First-principles data

PBEsol on HSE06 geometries gives interstitial Ag in monoclinic HfO2 (P21/c) (charge 0, spin 1/2, about C1 symmetry, nucleus: Ag with 3 O at 2.13 to 2.32 Å and 4 Hf at 2.57 to 2.83 Å, part of the defect and with the most spin) (remark: transition-metal guests' couplings missed their lab check; this charge is never the stable one) a ¹⁰⁷Ag dipolar hyperfine coupling T (A_∥ = a_iso + 2T) of -8.32 MHz.